- amorphous mixed oxide of indium, gallium and zinc in the atomic proportions 1:1:2, O atom (bonded to 1 Ga and 2 Zn; to 1 In, 1 Ga and 2 Zn without the defect; 2.38 Å from the defect) at an O vacancy holding two H (charge +2; as one H on metal and a hydroxyl; the missing O was bonded to 1 In, 1 Ga and 2 Zn; nearest metals In at 2.0 Å, Zn at 2.2 Å, Zn at 2.4 Å, Ga at 2.6 Å and Zn at 3.5 Å): r2SCAN meta-GGA (remark: such values missed their lab check; a learned potential made the glass; includes a lasting rearrangement of the glass) ¹⁷O QCC (C_Q) 5.23 MHz, quadrupolar asymmetry parameter η<sub>Q</sub> 0.47
- amorphous mixed oxide of indium, gallium and zinc in the atomic proportions 2:1:3, Zn atom (bonded to 3 O and 1 H; to 4 O without the defect; 1.81 Å from the defect) at an O vacancy holding one H (charge -1; as H on metal; the missing O was bonded to 1 In, 1 Ga and 2 Zn; nearest metals In at 1.9 Å, Ga at 1.9 Å, Zn at 2.4 Å, Zn at 2.4 Å and Zn at 3.4 Å): r2SCAN meta-GGA (remark: such values missed their lab check; a learned potential made the glass; it may ionize in a larger cell; metals trap two of the electrons, and in HSE06 such forms are almost never as stable as charge +1) nuclear quadrupole coupling constant C_Q of ⁶⁷Zn 37.0 MHz, quadrupolar asymmetry parameter η<sub>Q</sub> 0.36
- wurtzite Al0.67Sc0.33N with Y on 8.33% of the cation sites, (0001) film at +2% biaxial strain, one quasi-random Al28Sc16Y4N48 cell, uniform polarization reversal through the layered hexagonal structure: DFT-LDA P<sub>sp</sub> (half the switching charge along c) 79.9 μC/cm2
- substrate-free TiO<sub>2</sub> film (tetragonal rutile, P42/mnm) with (110) orientation and 4 layers of cations, 2×1 cell, with 2 × (O replaced by NH) on each face per 38 Å² cell: r²SCAN+rVV10 (remark: not checked against measurements; these methods wrongly put other TiO2 phases below rutile) energy relative to the bulk rutile (P42/mnm) phase and free NH3 and H2O at 0 K 507.2 meV per cation
- amorphous Ga-Zn mixed oxide with a molar Ga-to-Zn ratio of 5:1, Ga atom (bonded to 5 O at 1.84 to 2.04 Å), defect-free, quenched sample 2: HSE06 on r²SCAN geometries (remark: such values missed their lab check; a learned potential made the glass; the sign means little, as η is near 1) ⁷¹Ga quadrupolar coupling constant C_Q -8.9 MHz
- otherwise clean Si(001)-2×1 with in-plane strain ε∥ = +1.5%, reaction PH2* → PH* + H* (decomposition of an adsorbed fragment; the group's H moves to a surface Si atom that is two bonds from its site, and its P atom bonds to a surface Si atom that is bonded to its site) at the two atoms of one dimer (Si-PH2 and Si-H), 2.44 nm² cell: HSE06-D3(BJ)//r²SCAN+rVV10 (remark: not checked against measurements; a bare dimer is flat rather than buckled in some state; on this stretched face a flat dimer may be lower) reaction energy (negative = exothermic) -0.20 eV, reaction energy to the product, at the best site found -0.54 eV
- amorphous In-Ga-Zn oxide (In:Ga:Zn = 3:1:1), O atom (bonded to 3 In and 1 Ga at 2.10 to 2.27 Å), defect-free, quenched sample 1: LAK on r²SCAN geometries (remark: such values missed their lab check; a learned potential made the glass) ¹⁷O QCC (C_Q) -0.99 MHz
- decomposition of chemisorbed or physisorbed Al(CH<sub>2</sub>CHCH<sub>2</sub>)Cl to surface-bound Al(CH<sub>2</sub>CHCH<sub>2</sub>) and Cl on Al/Ir-terminated IrAl(110): optB88-vdW//rev-vdW-DF2 (remark: this method puts whole depositions too far uphill) reaction energy relative to isolated adsorbed species, without coadsorbate interactions 0.80 eV